* gaseous SeF5⁻, singlet, anion of: selenium pentafluoride: ωB97X-D3(BJ) center-to-ligand d_min(Se–F) 1.725 Å, longest Se(center)–F(ligand) distance 1.841 Å, smallest fluorine–selenium–fluorine angle 84 °, largest F–Se–F bond angle 168 °
* gaseous SeF6⁺, doublet, in loosely held pieces, cation of: selenium hexafluoride: ωB97X-D3(BJ) d_min(Se–F) 1.631 Å